Calculated properties

Nb2S5 (I4/mmm)
functional: DFT-PBE
formation energy: -0.5 eV per atom

Lu2TiAlO6 (Fm-3m)
functional: DFT-PBEsol
formation energy: -3.0 eV per atom

GaY3N4 (P3m1)
functional: PET-MAD-S 1.6+D3(BJ) (machine-learned potential)
remark: doubtful: it relaxed to a cell whose proportions differ from the given one's by over 8%
formation energy: -1.5 eV per atom

TiNi2Zn (Pmmm)
functional: optB88-vdW
formation energy: -0.4 eV per atom

HfMn2Pd9 (R-3m)
functional: DFT-PBE
formation energy: -0.4 eV per atom

AgV3F10 (Fdd2)
functional: PBE+U
formation energy: -2.9 eV per atom

4H-ZnS (P63mc)
functional: DFT-PBE
formation energy: -0.8 eV per atom
measured: ZnS (zinc blende, F-43m): formation enthalpy -203 kJ/mol, or -1.05 eV/atom (298 K)

TiPt3Al2 (P-3m1)
functional: DFT-PBE
remark: doubtful: it includes the strain energy of another functional's geometry
formation energy: -0.9 eV per atom